Q: What does PET-OMAD-S (machine-learned potential) give for Pb$_{4}$S$_{3}$Te [P1]?
A: The energy relative to the ordered C2/m structure is -0.009 meV per atom.

Q: What does r2SCANh give for ZnMgO$_{2}$ [P4/mmm] (remark: doubtful: it includes the strain energy of another functional's geometry)?
A: The energy relative to the ordered C2/m structure is -0.174 meV per atom.

Q: What does DFT (PBE) give for TaAlO$_{4}$ [P-1] (ordered P-1 structure with 71% unlike-atom pairs)?
A: The energy relative to the ordered C2/m structure is 9.143 meV per atom.

Q: What does LAK give for ScYN$_{2}$ [Cm] (remark: doubtful: it includes the strain energy of another functional's geometry)?
A: The energy relative to the ordered C2/m structure is -4.057 meV per atom.

Task: estimate the r2SCAN+rVV10 result for ZrHf$_{3}$Se$_{8}$ [P-1] (remark: doubtful: it includes the strain energy of another functional's geometry).
Answer: energy relative to the ordered C2/m structure -0.033 meV per atom

Task: estimate the PBE0 result for ZnCd$_{3}$O$_{4}$ [P-1] (Cm ordering) (remark: doubtful: it includes the strain energy of another functional's geometry).
Answer: energy relative to the ordered C2/m structure 0.001 meV per atom